Relaxed structures from a DFT study of Pd on Ge's site at the perfect screw dislocation in Ge (Fd-3m)

They can include metastable forms and reference structures, such as a clean host or a free molecule. Learned potentials proposed many of the starting structures, and made any amorphous part.

The defect in the dipole's cell (Ge575Pd, charge -2, net moment 0.1 μB), relaxed in r2SCAN:
576
Lattice="21.2816 -19.7002 2.0054 20.7081 19.7002 -2.014 0 0 16.0607" pbc="T T T"
Ge 30.177 10.257 -1.019
Ge 27.841 9.488 -0.791
Ge 13.867 6.908 -0.653
Ge 13.87 9.366 -0.716
Ge 25.522 6.223 -0.592
Ge 16.188 10.21 -0.581
Ge 23.178 10.284 -0.574
Ge 25.489 13.591 -0.614
Ge 18.557 6.139 -0.485
Ge 20.871 6.983 -0.48
Ge 20.859 9.443 -0.525
Ge 16.183 12.671 -0.549
Ge 23.169 12.746 -0.52
Ge 18.5 13.51 -0.474
Ge 18.592 3.681 -0.335
Ge 18.473 15.969 -0.337
Ge 20.779 16.823 -0.315
Ge 20.713 19.279 -0.058
Ge 16.452 0.382 -0.021
Ge 23.359 0.445 -0.015
Ge 40.806 0.405 0
Ge 14.194 -0.475 0.059
Ge 5.836 0.479 0.098
Ge 30.1 0.592 0.145
Ge 21.093 -2.863 0.288
Ge 25.772 -3.634 0.446
Ge 14.122 -2.937 0.375
Ge 5.71 2.926 0.384
Ge 36.066 3.624 0.379
Ge 33.753 2.755 0.493
Ge 28.078 -2.753 0.612
Ge 8.044 3.673 0.634
Ge 11.829 -6.292 0.741
Ge 11.843 -3.873 0.658
Ge 8.046 6.153 0.742
Ge 30.442 -6.934 0.912
Ge 31.363 6.983 0.855
Ge 31.367 9.439 0.936
Ge 30.455 -9.412 0.974
Ge 10.356 9.427 1.022
Ge 9.474 -6.984 1.07
Ge 10.36 6.958 1.097
Ge 32.766 -6.149 1.238
Ge 29.014 6.297 1.185
Ge 12.693 10.203 1.242
Ge 32.752 -3.668 1.345
Ge 29.006 3.887 1.252
Ge 26.679 10.288 1.273
Ge 26.677 12.757 1.339
Ge 7.066 -2.77 1.434
Ge 12.755 2.799 1.411
Ge 15.052 6.108 1.404
Ge 24.364 7.005 1.448
Ge 17.362 9.404 1.443
Ge 24.353 9.466 1.417
Ge 15.006 13.489 1.446
Ge 26.713 3.001 1.52
Ge 22.046 6.167 1.535
Ge 17.373 6.944 1.495
Ge 19.68 10.245 1.483
Ge 19.669 12.704 1.527
Ge 21.983 13.546 1.513
Ge 4.753 -3.64 1.565
Ge 35.091 -2.931 1.585
Ge 15.073 3.646 1.561
Ge 10.756 -0.569 1.679
Ge 19.77 2.859 1.708
Ge 22.077 3.708 1.681
Ge 21.949 16.005 1.661
Ge 34.961 -0.483 1.862
Ge 17.551 -0.45 2.045
Ge 2.288 0.44 1.988
Ge 12.973 0.37 1.973
Ge 19.854 0.405 1.996
Ge 37.284 0.376 1.976
Ge 26.818 0.601 1.968
Ge 6.969 -0.341 2.129
Ge 24.539 -0.347 2.064
Ge 20.037 -16.839 2.268
Ge 22.342 -15.982 2.295
Ge 22.288 -3.667 2.333
Ge 17.604 -2.906 2.285
Ge 37.248 2.825 2.339
Ge 22.32 -13.523 2.435
Ge 19.971 -6.985 2.448
Ge 15.297 -3.752 2.383
Ge 24.609 -2.809 2.41
Ge 4.54 3.746 2.396
Ge 17.656 -12.76 2.471
Ge 24.635 -12.678 2.52
Ge 17.653 -10.297 2.526
Ge 19.972 -9.449 2.488
Ge 15.306 -6.208 2.524
Ge 22.289 -6.133 2.469
Ge 15.335 -13.606 2.556
Ge 24.635 -10.217 2.556
Ge 26.958 -6.909 2.648
Ge 10.628 -2.899 2.604
Ge 32.531 3.619 2.622
Ge 12.991 -9.49 2.725
Ge 26.951 -9.369 2.701
Ge 12.994 -7.041 2.735
Ge 29.97 0.518 2.721
Ge 29.247 -3.546 2.808
Ge 9.2 3.007 2.767
Ge 32.538 6.091 2.781
Ge 29.273 -6.057 2.856
Ge 30.178 10.262 3.002
Ge 8.301 -6.129 3.15
Ge 9.101 0.596 3.052
Ge 30.19 2.919 3.14
Ge 33.971 -7.042 3.241
Ge 11.549 6.116 3.174
Ge 8.319 -3.655 3.281
Ge 11.552 3.645 3.322
Ge 27.849 7.012 3.263
Ge 13.862 9.402 3.302
Ge 27.847 9.473 3.259
Ge 31.598 -2.868 3.377
Ge 13.872 6.936 3.368
Ge 16.188 10.218 3.434
Ge 23.174 10.275 3.439
Ge 25.485 13.578 3.389
Ge 18.549 6.131 3.527
Ge 25.53 6.185 3.455
Ge 20.866 6.975 3.532
Ge 20.855 9.435 3.488
Ge 16.178 12.677 3.464
Ge 23.167 12.736 3.492
Ge 18.494 13.518 3.542
Ge 36.272 -3.752 3.587
Ge 3.545 -2.838 3.633
Ge 16.267 2.82 3.628
Ge 25.561 3.723 3.574
Ge 38.581 -2.91 3.691
Ge 23.249 2.889 3.71
Ge 18.58 3.67 3.674
Ge 18.467 15.979 3.68
Ge 20.774 16.827 3.704
Pd 27.998 -0.394 3.844
Ge 38.522 -0.451 3.927
Ge 3.38 -0.392 3.985
Ge 21.026 -0.419 4.028
Ge 16.315 0.372 3.997
Ge 23.315 0.433 4.01
Ge 33.909 0.368 3.988
Ge 40.827 0.402 3.985
Ge 20.692 19.281 3.982
Ge 13.995 -0.491 4.106
Ge 5.637 0.464 4.079
Ge 23.518 -16.806 4.276
Ge 18.855 -16.028 4.309
Ge 18.774 -3.728 4.309
Ge 21.08 -2.875 4.295
Ge 31.648 -0.527 4.265
Ge 18.792 -6.187 4.447
Ge 14.119 -2.939 4.387
Ge 5.709 2.926 4.399
Ge 36.054 3.641 4.409
Ge 18.83 -13.567 4.457
Ge 25.806 -13.498 4.531
Ge 21.147 -12.719 4.452
Ge 21.142 -10.257 4.498
Ge 16.478 -9.49 4.549
Ge 23.461 -9.412 4.548
Ge 16.478 -7.03 4.519
Ge 23.461 -6.949 4.504
Ge 25.814 -3.632 4.484
Ge 33.735 2.795 4.544
Ge 14.158 -12.795 4.612
Ge 25.78 -6.101 4.615
Ge 11.787 -3.687 4.636
Ge 28.128 -12.683 4.705
Ge 14.163 -10.337 4.682
Ge 28.128 -10.225 4.723
Ge 11.783 -6.167 4.743
Ge 7.989 3.859 4.689
Ge 28.096 -2.669 4.768
Ge 8.001 6.28 4.773
Ge 30.456 -6.973 4.911
Ge 31.347 6.927 4.858
Ge 31.351 9.398 4.945
Ge 30.456 -9.437 4.977
Ge 10.362 9.432 5.039
Ge 9.468 -6.972 5.097
Ge 10.357 6.971 5.106
Ge 32.812 -6.286 5.236
Ge 29.035 6.096 5.206
Ge 32.819 -3.865 5.306
Ge 29.037 3.599 5.277
Ge 12.692 10.212 5.287
Ge 26.661 10.311 5.285
Ge 7.075 -2.812 5.417
Ge 15.05 6.092 5.416
Ge 24.346 9.465 5.432
Ge 26.661 12.768 5.358
Ge 12.765 2.76 5.457
Ge 26.732 2.763 5.543
Ge 22.037 6.167 5.549
Ge 17.37 6.938 5.51
Ge 24.353 7.004 5.461
Ge 17.362 9.401 5.456
Ge 19.681 10.244 5.496
Ge 19.673 12.705 5.537
Ge 15.012 13.487 5.469
Ge 21.99 13.55 5.525
Ge 4.758 -3.66 5.567
Ge 35.099 -2.939 5.596
Ge 15.081 3.625 5.579
Ge 9.07 0.551 5.696
Ge 19.758 2.858 5.718
Ge 22.065 3.708 5.689
Ge 21.96 16.012 5.672
Ge 26.798 0.251 5.827
Ge 35.151 -0.475 5.899
Ge 17.544 -0.455 6.008
Ge 6.854 -0.387 5.995
Ge 19.83 0.402 5.978
Ge 37.417 0.374 5.992
Ge 24.46 -0.417 6.062
Ge 12.857 0.326 6.135
Ge 2.285 0.437 6.055
Ge 20.04 -16.844 6.277
Ge 22.346 -15.994 6.305
Ge 22.237 -3.706 6.343
Ge 17.593 -2.911 6.29
Ge 37.266 2.819 6.344
Ge 22.323 -13.534 6.448
Ge 15.288 -3.762 6.401
Ge 24.539 -2.863 6.398
Ge 4.537 3.742 6.408
Ge 17.652 -12.759 6.49
Ge 24.638 -12.691 6.535
Ge 17.647 -10.3 6.543
Ge 19.963 -9.458 6.505
Ge 19.954 -7.002 6.467
Ge 15.3 -6.221 6.531
Ge 22.266 -6.16 6.483
Ge 15.333 -13.599 6.584
Ge 24.63 -10.234 6.571
Ge 9.2 2.875 6.635
Ge 12.974 -9.506 6.708
Ge 26.956 -9.424 6.712
Ge 12.978 -7.044 6.699
Ge 26.951 -6.962 6.657
Ge 32.494 3.624 6.683
Ge 29.282 -3.729 6.754
Ge 10.63 -3.023 6.767
Ge 32.517 6.098 6.81
Ge 29.283 -6.178 6.878
Ge 31.686 -0.624 6.926
Ge 30.171 10.241 7.008
Ge 10.729 -0.614 7.065
Ge 8.281 -6.127 7.173
Ge 31.617 -3.036 7.241
Ge 11.529 6.109 7.184
Ge 27.838 7 7.215
Ge 27.839 9.458 7.235
Ge 33.973 -7.032 7.302
Ge 8.281 -3.659 7.329
Ge 30.18 2.854 7.335
Ge 11.512 3.635 7.306
Ge 13.871 9.363 7.312
Ge 25.533 6.144 7.435
Ge 13.867 6.905 7.377
Ge 16.188 10.208 7.449
Ge 25.488 13.592 7.414
Ge 25.557 3.666 7.55
Ge 18.554 6.138 7.544
Ge 20.869 6.982 7.548
Ge 20.857 9.442 7.506
Ge 23.175 10.284 7.454
Ge 16.185 12.669 7.479
Ge 23.168 12.746 7.51
Ge 36.275 -3.755 7.597
Ge 3.566 -2.84 7.639
Ge 18.5 13.51 7.556
Ge 38.579 -2.909 7.716
Ge 16.282 2.827 7.654
Ge 23.232 2.876 7.713
Ge 18.588 3.68 7.693
Ge 18.475 15.969 7.692
Ge 20.78 16.825 7.715
Ge 33.825 0.315 7.855
Ge 38.524 -0.455 7.986
Ge 3.52 -0.39 8.007
Ge 20.96 -0.428 8.036
Ge 27.809 -0.427 8.023
Ge 16.451 0.38 8.005
Ge 23.25 0.424 8
Ge 40.807 0.405 8.024
Ge 20.715 19.28 7.968
Ge 14.193 -0.475 8.087
Ge 5.837 0.478 8.129
Ge 23.512 -16.805 8.3
Ge 18.864 -16.024 8.32
Ge 18.754 -3.729 8.325
Ge 21.058 -2.881 8.308
Ge 30.026 0.534 8.292
Ge 14.12 -2.94 8.404
Ge 5.71 2.924 8.414
Ge 36.063 3.619 8.413
Ge 18.835 -13.566 8.469
Ge 21.149 -12.722 8.463
Ge 21.14 -10.263 8.511
Ge 16.463 -7.034 8.537
Ge 23.45 -6.963 8.515
Ge 18.777 -6.189 8.462
Ge 25.752 -3.669 8.466
Ge 33.748 2.75 8.531
Ge 25.808 -13.501 8.555
Ge 14.14 -12.782 8.632
Ge 16.469 -9.493 8.566
Ge 23.457 -9.421 8.561
Ge 25.769 -6.129 8.617
Ge 28.08 -2.837 8.64
Ge 14.142 -10.313 8.697
Ge 11.842 -3.878 8.688
Ge 8.044 3.669 8.665
Ge 28.122 -12.669 8.774
Ge 28.127 -10.217 8.773
Ge 11.826 -6.3 8.77
Ge 8.046 6.148 8.775
Ge 30.469 -6.998 8.941
Ge 31.347 6.963 8.886
Ge 30.467 -9.456 9.009
Ge 31.357 9.424 8.967
Ge 9.471 -6.997 9.099
Ge 10.363 6.947 9.135
Ge 10.362 9.411 9.065
Ge 28.994 6.265 9.218
Ge 32.781 -6.176 9.266
Ge 28.982 3.843 9.286
Ge 12.697 10.192 9.276
Ge 26.678 10.284 9.293
Ge 32.782 -3.698 9.358
Ge 12.754 2.8 9.444
Ge 15.052 6.108 9.436
Ge 24.355 9.456 9.434
Ge 26.677 12.754 9.364
Ge 7.066 -2.771 9.465
Ge 17.372 6.944 9.526
Ge 24.365 6.989 9.455
Ge 17.361 9.404 9.474
Ge 19.679 10.245 9.513
Ge 15.012 13.484 9.477
Ge 21.981 13.55 9.542
Ge 4.752 -3.639 9.595
Ge 35.11 -2.939 9.613
Ge 26.705 2.899 9.592
Ge 15.073 3.646 9.593
Ge 22.044 6.164 9.562
Ge 19.667 12.704 9.558
Ge 10.759 -0.57 9.71
Ge 19.762 2.855 9.736
Ge 22.07 3.704 9.704
Ge 21.948 16.007 9.692
Ge 34.987 -0.488 9.879
Ge 26.631 0.437 9.948
Ge 2.29 0.441 10.017
Ge 12.976 0.37 10.005
Ge 19.827 0.402 10.033
Ge 37.304 0.374 9.999
Ge 17.532 -0.453 10.082
Ge 24.371 -0.403 10.053
Ge 6.968 -0.342 10.161
Ge 20.036 -16.84 10.296
Ge 22.342 -15.984 10.324
Ge 17.595 -2.911 10.318
Ge 15.289 -3.757 10.416
Ge 22.238 -3.699 10.352
Ge 24.544 -2.849 10.403
Ge 37.255 2.823 10.368
Ge 4.541 3.746 10.426
Ge 22.319 -13.525 10.465
Ge 17.651 -12.767 10.502
Ge 19.963 -9.461 10.517
Ge 19.954 -7.001 10.477
Ge 22.268 -6.157 10.495
Ge 15.33 -13.612 10.587
Ge 24.633 -12.683 10.55
Ge 17.645 -10.305 10.556
Ge 24.633 -10.223 10.586
Ge 15.299 -6.214 10.555
Ge 10.63 -2.9 10.634
Ge 26.95 -9.38 10.731
Ge 26.956 -6.923 10.673
Ge 32.543 3.639 10.665
Ge 12.982 -9.501 10.756
Ge 12.987 -7.049 10.766
Ge 29.309 -3.661 10.766
Ge 9.2 3.005 10.799
Ge 32.542 6.108 10.816
Ge 29.296 -6.132 10.874
Ge 30.096 0.587 10.931
Ge 30.177 10.266 11.03
Ge 9.102 0.594 11.084
Ge 8.301 -6.131 11.176
Ge 30.194 3 11.209
Ge 11.549 6.114 11.213
Ge 33.981 -7.055 11.273
Ge 8.32 -3.657 11.31
Ge 27.841 7.026 11.285
Ge 13.863 9.401 11.339
Ge 27.844 9.484 11.283
Ge 31.629 -2.907 11.383
Ge 11.552 3.643 11.359
Ge 13.873 6.934 11.402
Ge 25.486 13.578 11.415
Ge 25.522 6.199 11.47
Ge 20.856 9.435 11.517
Ge 16.189 10.217 11.467
Ge 23.174 10.276 11.457
Ge 16.178 12.676 11.499
Ge 23.167 12.737 11.515
Ge 36.28 -3.757 11.618
Ge 25.54 3.742 11.59
Ge 18.549 6.13 11.557
Ge 20.866 6.975 11.56
Ge 18.494 13.518 11.575
Ge 38.587 -2.911 11.723
Ge 3.545 -2.836 11.663
Ge 16.267 2.819 11.66
Ge 23.237 2.892 11.737
Ge 18.58 3.67 11.706
Ge 18.467 15.978 11.715
Ge 20.773 16.827 11.737
Ge 27.975 -0.342 11.895
Ge 38.537 -0.452 11.954
Ge 3.378 -0.391 12.016
Ge 16.315 0.373 12.039
Ge 23.284 0.44 12.043
Ge 33.978 0.374 12.008
Ge 40.837 0.404 12.014
Ge 20.691 19.281 12.016
Ge 13.995 -0.49 12.143
Ge 21.004 -0.419 12.067
Ge 5.636 0.465 12.11
Ge 23.519 -16.805 12.305
Ge 18.86 -16.027 12.339
Ge 18.769 -3.728 12.343
Ge 21.075 -2.874 12.327
Ge 31.768 -0.578 12.281
Ge 14.12 -2.938 12.421
Ge 5.709 2.927 12.43
Ge 36.068 3.645 12.44
Ge 18.832 -13.566 12.487
Ge 21.148 -12.718 12.483
Ge 21.142 -10.256 12.528
Ge 23.456 -6.949 12.529
Ge 18.791 -6.187 12.478
Ge 25.749 -3.634 12.48
Ge 25.806 -13.498 12.562
Ge 14.163 -12.789 12.643
Ge 16.479 -9.488 12.58
Ge 23.461 -9.412 12.577
Ge 16.477 -7.028 12.551
Ge 25.777 -6.103 12.633
Ge 28.067 -2.771 12.61
Ge 33.752 2.8 12.575
Ge 28.128 -12.684 12.737
Ge 14.164 -10.332 12.714
Ge 11.787 -3.686 12.667
Ge 7.989 3.86 12.719
Ge 28.129 -10.226 12.756
Ge 11.783 -6.165 12.773
Ge 8.001 6.281 12.804
Ge 31.359 6.958 12.892
Ge 30.457 -9.441 13.015
Ge 30.463 -6.979 12.952
Ge 31.359 9.422 12.976
Ge 9.467 -6.969 13.126
Ge 10.355 6.977 13.141
Ge 10.358 9.441 13.078
Ge 29.039 6.168 13.24
Ge 32.821 -6.295 13.266
Ge 32.827 -3.876 13.342
Ge 29.04 3.697 13.325
Ge 12.69 10.218 13.322
Ge 26.66 10.32 13.313
Ge 7.075 -2.81 13.445
Ge 15.052 6.093 13.449
Ge 26.661 12.774 13.386
Ge 12.767 2.759 13.49
Ge 17.372 6.938 13.542
Ge 24.346 7.027 13.478
Ge 17.364 9.401 13.488
Ge 24.343 9.481 13.453
Ge 19.684 10.243 13.526
Ge 15.009 13.49 13.503
Ge 4.758 -3.66 13.595
Ge 35.107 -2.938 13.625
Ge 26.712 2.933 13.6
Ge 15.082 3.625 13.612
Ge 22.038 6.172 13.579
Ge 19.674 12.705 13.568
Ge 21.992 13.548 13.554
Ge 9.069 0.551 13.728
Ge 22.066 3.713 13.723
Ge 21.961 16.01 13.703
Ge 19.761 2.86 13.751
Ge 35.189 -0.474 13.93
Ge 26.837 0.488 13.908
Ge 6.852 -0.386 14.025
Ge 19.846 0.406 14.031
Ge 37.446 0.377 14.023
Ge 17.556 -0.452 14.052
Ge 24.524 -0.375 14.051
Ge 2.285 0.438 14.087
Ge 12.856 0.326 14.17
Ge 20.045 -16.842 14.308
Ge 22.35 -15.991 14.336
Ge 17.601 -2.906 14.327
Ge 15.294 -3.756 14.435
Ge 22.261 -3.678 14.372
Ge 24.573 -2.822 14.434
Ge 37.277 2.822 14.376
Ge 4.538 3.746 14.439
Ge 22.327 -13.53 14.479
Ge 17.659 -12.752 14.52
Ge 19.971 -9.447 14.536
Ge 19.967 -6.987 14.497
Ge 22.283 -6.139 14.513
Ge 15.341 -13.593 14.614
Ge 24.641 -12.684 14.566
Ge 17.654 -10.291 14.573
Ge 24.634 -10.225 14.601
Ge 15.306 -6.214 14.563
Ge 12.981 -9.492 14.739
Ge 26.959 -9.407 14.74
Ge 12.983 -7.033 14.73
Ge 26.952 -6.939 14.684
Ge 9.2 2.876 14.665
Ge 32.514 3.651 14.703
Ge 29.259 -3.636 14.76
Ge 10.63 -3.021 14.798
Ge 32.532 6.121 14.837
Ge 29.272 -6.112 14.881
Ge 31.734 -0.607 14.892
Ge 10.727 -0.612 15.097
Ge 8.281 -6.122 15.203
Ge 11.529 6.111 15.214
Ge 33.967 -7.025 15.344
Ge 31.618 -3.008 15.258
Ge 30.198 2.918 15.34
Ge 11.511 3.637 15.337
Ge 27.84 7.04 15.256
Ge 8.281 -3.655 15.358
Ge 36.268 -3.753 15.635
Ge 25.534 3.779 15.589
Ge 38.575 -2.908 15.75
Ge 3.567 -2.841 15.669
Ge 16.286 2.828 15.685
Ge 23.245 2.898 15.747
Ge 33.848 0.323 15.873
Ge 38.522 -0.454 16.028
Ge 3.519 -0.39 16.039
Ge 27.861 -0.327 16.043
Ge 21.036 -0.408 16.075
Ge 23.513 -16.803 16.332
Ge 18.871 -16.019 16.351
Ge 18.78 -3.714 16.358
Ge 18.841 -13.56 16.5
Ge 21.154 -12.714 16.494
Ge 21.148 -10.254 16.542
Ge 23.463 -6.945 16.547
Ge 18.793 -6.175 16.493
Ge 25.809 -13.496 16.586
Ge 16.479 -9.481 16.596
Ge 23.464 -9.407 16.592
Ge 16.476 -7.022 16.567
Ge 25.781 -6.101 16.649
Ge 14.153 -12.766 16.661
Ge 14.153 -10.299 16.726
Ge 28.123 -12.659 16.803
Ge 28.125 -10.203 16.801
